Calculated properties

PBEsol on r²SCAN+rVV10 geometries predicts that Sr5Ti4O13:Hf (Ruddlesden-Popper structure, 1 Hf in place of Ti per 2 f.u.) (σ = 0, SG C2, aristotype RP axes, a ≤ b) (remark: not checked against measurements) has a mean Born effective charge of Hf along a of 6.42 e, a mean Born effective charge of Hf along b of 6.43 e, a mean Born effective charge of Hf along c of 6.16 e, a mean Born effective charge of O along a of -3.08 e, a mean Born effective charge of O along b of -3.08 e and a mean Born effective charge of O along c of -2.95 e.